According to PBEsol, tetragonal AgI4LiNa2 in I-42m has a reciprocal of the direction-averaged inverse hole effective mass of 2.111 m_0, a Hill-averaged shear modulus GH of 2.05 GPa, a modulus of elasticity (Hill average) of 5.89 GPa, a second-order elastic constant C11 of 16.69 GPa, a second-order elastic constant C12 of 14.16 GPa and a second-order elastic constant C13 of 14.59 GPa. At the PBEsol level, orthorhombic Bi2OSe2 in Cmc2_1 shows a reciprocal of the direction-averaged inverse hole effective mass of 0.623 m_0, a Hill-averaged shear modulus GH of 21.51 GPa, a modulus of elasticity (Hill average) of 55.75 GPa, a νH of 0.296 and a longitudinal sound speed in the polycrystalline material of 3.006 km/s.